{"compound": "orthorhombic ordered Mg0.75Zn0.25S", "space_group": "Pmn21", "system": "temperature: 300", "method": "r2SCAN+rVV10", "lattice contribution to the c-axis thermal conductivity at 300 K from Boltzmann transport theory at the r2SCAN level [W/m-K]": 14.33}
{"compound": "wurtzite-stannite MgCu2SiS4", "method": "r2SCAN+rVV10", "lattice thermal conductivity along the most conductive direction at 300 K (BTE, r2SCAN) [W/m-K]": 5.50}
{"compound": "tetragonal Al2CaSiN4", "space_group": "I-42m", "method": "DFT (r2SCAN)", "r2SCAN high-frequency relative permittivity": 4.67}
{"compound": "CuAl5", "space_group": "Cmcm", "method": "DFT (r2SCAN)", "net magnetization [μB per atom]": 0.0}
{"compound": "monoclinic NbCuTe2", "space_group": "P21/m", "method": "r2SCAN, from the Fermi surface", "⟨ħω_p⟩ [eV]": 2.01}
{"compound": "monoclinic Au4PdMg", "space_group": "C2/m", "method": "DFT (r2SCAN)", "modulus of rigidity (G) [GPa]": 33, "Young's modulus [GPa]": 92}
{"compound": "rhombohedral Be3Ni4Si", "space_group": "R-3m", "method": "DFT (r2SCAN)", "transport spin polarization (negative if minority spins dominate) [%]": 0.00, "minimum plasma energy ħω_p over all directions [eV]": 5.36, "ω_p (maximum over directions) [eV]": 6.10, "ρλ product [10⁻¹⁶ Ω m²]": 7.5, "resistivity times electron mean free path along the axis where the product is smallest [10⁻¹⁶ Ω m²]": 7.1, "ρ_0λ along the worst transport axis [10⁻¹⁶ Ω m²]": 8.4}
{"compound": "rhombohedral CuTmO2", "space_group": "R-3m", "method": "Boltzmann equation in r2SCAN", "off-diagonal share of the lattice thermal conductivity at 300 K from r2SCAN Boltzmann transport [%]": 0.47, "ratio of maximum to minimum directional lattice thermal conductivity at 300 K from the Boltzmann transport equation with the r2SCAN functional": 1.18, "300 K lattice thermal conductivity (LTC) in the lowest-κ direction from r2SCAN Boltzmann transport calculations [W/m-K]": 20.58, "mean relative spectral width of the phonon modes at 300 K from Boltzmann transport theory at the r²SCAN level [%]": 1.43, "κ_l,avg at T = 300 K (r²SCAN) [W/m-K]": 21.8}
{"compound": "monoclinic Bi2Cs5Sb2", "space_group": "C2/m", "method": "r2SCAN+rVV10", "modulus of rigidity (G) [GPa]": 7, "Young's modulus [GPa]": 18}
{"compound": "monoclinic Ti3CrTe6", "space_group": "C2/m", "method": "DFT (r2SCAN)", "net magnetization [μB per atom]": 0.0}
{"compound": "Ag2HgSnTeS3", "space_group": "Cm", "method": "r2SCAN+rVV10", "modulus of rigidity (G) [GPa]": 13, "Young's modulus [GPa]": 35}
{"compound": "tetragonal AlMg", "space_group": "P4/mmm", "method": "r2SCAN+rVV10", "transport spin polarization (negative if minority spins dominate) [%]": 0.00, "root mean square Fermi velocity [10⁵ m/s]": 13.20, "minimum plasma energy ħω_p over all directions [eV]": 8.89, "ρλ product [10⁻¹⁶ Ω m²]": 7.4, "resistivity times electron mean free path along the axis where the product is smallest [10⁻¹⁶ Ω m²]": 7.1, "ρ_0λ along the worst transport axis [10⁻¹⁶ Ω m²]": 8.2}